| Compound | Theory | Remark | Result |
|---|---|---|---|
| Pmn21 Cu2HgSiS4(110) on P63mc ZnO(10-10) | r2SCAN+rVV10 | - | ideal work of separation 0.561 J/m^2; shortest distance across the interface 2.08 Å; interface dipole Δ 0.114 eV |
| NbIr(101) deposited on bismuth oxytelluride (112) | r2SCAN+rVV10 | this method failed a lab check: work of separation | ideal work of separation 2.14 J/m^2 |
| potassium magnesium fluoride (100) deposited on tetragonal germanium dioxide (100) | r2SCAN+rVV10 | - | ideal work of separation 0.305 J/m^2; shortest distance across the interface 2.37 Å; interface dipole Δ 0.0572 eV |
| LiGa(111) deposited on copper(111) | r2SCAN+rVV10 | - | ideal work of separation 1.80 J/m^2; shortest distance across the interface 2.44 Å; contact potential Vc -1.76 eV |
| InGaP₂(100) [zincblende (110)] deposited on orthorhombic barium titanate (010) | r2SCAN+rVV10 | - | ideal work of separation 1.17 J/m^2; shortest distance across the interface 2.21 Å; interface dipole Δ 1.62 eV |
| lithium(110) deposited on NdMg₂(100), fit 4 | r2SCAN+rVV10 | - | ideal work of separation 1.36 J/m^2; shortest distance across the interface 2.91 Å; contact potential Vc -0.244 eV |
| cuprous oxide (111) deposited on potassium antimonide (0001) | r2SCAN+rVV10 | - | ideal work of separation 1.18 J/m^2; shortest distance across the interface 2.46 Å; interface dipole Δ 3.17 eV |
| ruthenium diantimonide (010) deposited on tricalcium tungstate (001), fit 4 | r2SCAN+rVV10 | - | ideal work of separation 0.773 J/m^2; shortest distance across the interface 2.03 Å; interface dipole Δ 2.69 eV |
| F-43m NbRuSb(110) on I41/amd ZrSiO4(100) | r2SCAN+rVV10 | - | ideal work of separation 1.62 J/m^2; shortest distance across the interface 2.06 Å; interface dipole Δ 0.0463 eV |
| Im-3 IrP3(110) on F-43m GaAs(110) | r2SCAN+rVV10 | - | ideal work of separation 1.69 J/m^2; shortest distance across the interface 2.25 Å; interface dipole Δ -0.216 eV |
| Fm-3m Ir(110) on F-43m LiZnN(110) | r2SCAN+rVV10 | this method failed a lab check: work of separation | ideal work of separation 2.96 J/m^2 |
| arsenic trisulfide (010) deposited on gallium selenide (0001) [P6₃/mmc] | r2SCAN+rVV10 | - | ideal work of separation 0.221 J/m^2; shortest distance across the interface 3.36 Å; interface dipole Δ 0.0774 eV |
| aluminum diboride (10-11) deposited on monoclinic alumina(100) | r2SCAN+rVV10 | this method failed a lab check: work of separation | ideal work of separation 0.701 J/m^2 |
| P21/c Pt5Se4(001) on F-43m GaN(110) | r2SCAN+rVV10 | this method failed a lab check: work of separation | ideal work of separation 1.23 J/m^2 |
| TmMg(100) deposited on lutetium monosulfide (100) | r2SCAN+rVV10 | - | ideal work of separation 2.33 J/m^2; shortest distance across the interface 2.65 Å; contact potential Vc 0.751 eV |
| cadmium fluoride (111) deposited on tungsten diselenide (0001) | r2SCAN+rVV10 | - | ideal work of separation 0.341 J/m^2; shortest distance across the interface 2.90 Å; interface dipole Δ 0.309 eV |
| Fm-3m YB12(111) on Fm-3m Cu(111), fit 3 | r2SCAN+rVV10 | - | ideal work of separation 4.09 J/m^2; shortest distance across the interface 2.05 Å; contact potential Vc 1.10 eV |
| cadmium fluoride (111) deposited on AlGa₃N₄(010) [wurtzite (11-20)] | r2SCAN+rVV10 | - | ideal work of separation 1.55 J/m^2; shortest distance across the interface 1.74 Å; interface dipole Δ 0.145 eV |
| P43212 ZnP2(001) on P63mc AlN(10-10) | r2SCAN+rVV10 | - | ideal work of separation 1.66 J/m^2; shortest distance across the interface 1.98 Å; interface dipole Δ 0.269 eV |
| I41/amd Sn(101) on P4/mbm Ta3B2(110) | r2SCAN+rVV10 | - | ideal work of separation 3.32 J/m^2; shortest distance across the interface 2.91 Å; contact potential Vc -0.705 eV |
| platinum manganese (101) deposited on strontium orthovanadate (0001) | r2SCAN+rVV10 | this method failed a lab check: work of separation | ideal work of separation 0.954 J/m^2 |
| Fm-3m Al(111) on Pnma SrCaSn(001) | r2SCAN+rVV10 | this method failed a lab check: work of separation | ideal work of separation 1.14 J/m^2 |
| tin(101) deposited on PdCoO₂(0001), fit 4 | r2SCAN+rVV10 | - | ideal work of separation 3.74 J/m^2; shortest distance across the interface 2.59 Å; contact potential Vc -0.0815 eV |
| indium(101) deposited on scandium trialuminide (100), fit 3 | r2SCAN+rVV10 | - | ideal work of separation 1.60 J/m^2; shortest distance across the interface 2.90 Å; contact potential Vc 0.151 eV |
| P21/m NbSe3(10-1) on P63/mmc Mg(10-10) | r2SCAN+rVV10 | - | ideal work of separation 0.955 J/m^2; shortest distance across the interface 2.49 Å; contact potential Vc 1.11 eV |
| YAg(110) deposited on indium monoselenide (0001) [P6₃/mmc] | r2SCAN+rVV10 | this method failed a lab check: work of separation | ideal work of separation 1.66 J/m^2 |
| platinum(111) deposited on Sr₄P₂O(101) | r2SCAN+rVV10 | this method failed a lab check: work of separation | ideal work of separation 2.29 J/m^2 |
| P4132 Nb3Al2C(100) on P63/mmc Hf(10-10) | r2SCAN+rVV10 | - | ideal work of separation 4.62 J/m^2; shortest distance across the interface 2.18 Å; contact potential Vc 0.205 eV |
| bcc tungsten(100) deposited on Ta₄N₅(001) | r2SCAN+rVV10 | - | ideal work of separation 6.18 J/m^2; shortest distance across the interface 2.07 Å; contact potential Vc 1.83 eV |
| CoPt(001) deposited on magnesium germanium nitride (010) | r2SCAN+rVV10 | this method failed a lab check: work of separation | ideal work of separation 2.47 J/m^2 |
| F-43m NiMnSb(111) on P63/mmc BN(0001) | r2SCAN+rVV10 | this method failed a lab check: work of separation | ideal work of separation 0.400 J/m^2 |
| copper dialuminide (211) deposited on LaMg₃(100) | r2SCAN+rVV10 | - | ideal work of separation 2.12 J/m^2; shortest distance across the interface 2.60 Å; contact potential Vc 1.12 eV |